Simulation summary

When BaPtInSn2 (Imm2) (-1.6% biaxial strain in the (001) plane) is calculated with SG4, the volume is 25.8 Å³/atom.
When RuIn₂ (Fddd) is calculated with r2SCAN meta-GGA, the density is 9.971 g/cm³, the mean distance to the nearest neighbour is 2.792 Å, the lattice constant a is 5.221 Å, the lattice constant b is 8.868 Å, the lattice constant c is 9.516 Å and the mean distance from the In site to its 10 nearest neighbours is 2.922 Å.
We ran PET-OMat-S (machine-learned potential) on TiCrRu₆ (P4/mmm) and found that its bulk modulus is 239 GPa.
When BaZrP2O8 (P-3m1) is calculated with DFT-LDA, the volume is 14.4 Å³/atom.
We ran HSE06 hybrid DFT on ordered YSc₀.₅Ga₀.₅N₂ (R3m) (lattice parameters set to Y₂ScInN₄ values) and found that its computed band gap is 1.66 eV.
We ran HSE06 hybrid DFT on Hf2ZrGa3Al6 (Fmmm) (at 6 GPa) and found that its lowest optical phonon at the zone centre (negative if imaginary) is 80.24 cm⁻¹.
When ordered In₀.₅Ga₀.₅BN₂ (I4̄2m) (at 3 GPa) is calculated with r2SCAN meta-GGA (remark: without LO-TO splitting), the top optical phonon is 918 cm-1.
When MgCd2Zn4O7 (Cm) (+1% biaxial strain in the (001) plane, other dimensions held) is calculated with HSE06 hybrid DFT, the mean distance to the nearest neighbour is 2.131 Å, the shortest distance from O to its first shell of neighbours is 2.083 Å and the longest distance from O to its first shell of neighbours is 2.350 Å.